1. ordered PdSe₀.₅S₁.₅ in P2₁, No. 4: r²SCAN+rVV10 electronic density of states near the Fermi level (within about 0.4 eV) 0.127 states/eV per atom
2. LTO La₂CuO₄, (001) in-plane biaxial strain of +1%: r²SCAN electronic density of states near the Fermi level (within about 0.4 eV) 0.140 states/eV per atom, strain energy 1.711 meV per atom, ⟨σ∥⟩ (tension positive) 2.132 GPa
3. Bi1 Sb1 U1 in P4/nmm, No. 129, (001) in-plane biaxial strain of +2.4%: r²SCAN electronic density of states near the Fermi level (within about 0.4 eV) 1.306 states/eV per atom, largest atomic spin magnetic moment 2.511 Bohr magnetons, strain energy 11.64 meV per atom, ⟨σ∥⟩ (tension positive) 2.083 GPa
4. S1 Te1 Tl1 in P2₁/c, No. 14: revTPSS electronic density of states near the Fermi level (within about 0.4 eV) 0.272 states/eV per atom
5. C₁₃H₆Se₁₂ in P-1, No. 2, keeping the C₁₃H₆S₁₂ lattice: rVV10 electronic density of states near the Fermi level (within about 0.4 eV) 0.077 states/eV per atom
6. Hf2 O8 Ru1 Ti1 in C2/m, No. 12: GGA-PBEsol electronic density of states near the Fermi level (within about 0.4 eV) 0.277 states/eV per atom, spin polarization ratio near the Fermi energy -88.05 %, largest atomic spin magnetic moment 1.421 Bohr magnetons
7. La2Cu2O5 in Pbam, +1.2% biaxial strain in the (001) plane: r²SCAN electronic density of states near the Fermi level (within about 0.4 eV) 0.240 states/eV per atom, strain energy 2.696 meV per atom, ⟨σ∥⟩ (tension positive) 2.773 GPa
8. Bi1 Sb3 Te6 in C2/m, No. 12, 37% unlike-species pairs, C2/m ordering: GGA-PBEsol electronic density of states near the Fermi level (within about 0.4 eV) 0.593 states/eV per atom
9. KPdAu3C6N6 in P312: r²SCAN+rVV10 (remark: doubtful: a missing or small moment may come from starting with too little spin, or none) electronic density of states near the Fermi level (within about 0.4 eV) 0.329 states/eV per atom
10. Co3 Fe3 Ga3 Hf1 Ti2 in Imm2, No. 44: GGA-PBEsol electronic density of states near the Fermi level (within about 0.4 eV) 0.412 states/eV per atom
11. Dy1 Po1 in R-3m, No. 166, +2.4% biaxial strain in (11-20), no Poisson relaxation: GGA-PBEsol electronic density of states near the Fermi level (within about 0.4 eV) 2.548 states/eV per atom, largest atomic spin magnetic moment 4.420 Bohr magnetons, strain energy 11.15 meV per atom, ⟨σ∥⟩ (tension positive) 2.169 GPa
12. Au2 Pd1 in Fmmm, No. 69: r²SCAN electronic density of states near the Fermi level (within about 0.4 eV) 0.410 states/eV per atom
13. Mn3 P1 in I-4, No. 82, -1.6% strain applied along the [001] axis: r²SCAN electronic density of states near the Fermi level (within about 0.4 eV) 0.576 states/eV per atom, spin polarization ratio near the Fermi energy -18.17 %, largest atomic spin magnetic moment 3.407 Bohr magnetons
14. Au8 Ta1 Zr3 in Immm, No. 71, keeping the TaNb₃Au₈ lattice: HSE electronic density of states near the Fermi level (within about 0.4 eV) 0.337 states/eV per atom
15. Y5Ge2O12 in C2/m: r²SCAN electronic density of states near the Fermi level (within about 0.4 eV) 0.642 states/eV per atom
16. Cr1 Os1 Ru4 Ta6 in Immm, No. 71, at p = 1.5 GPa: GGA-PBEsol electronic density of states near the Fermi level (within about 0.4 eV) 0.871 states/eV per atom